CsYNi4As4 [C2/m, monoclinic] by MACE-MPA-0 (machine-learned potential) => B_0 44 GPa
Ca2ZnF6 [Immm, orthorhombic] by PBE0@PBE => calculated energy band gap 8.41 eV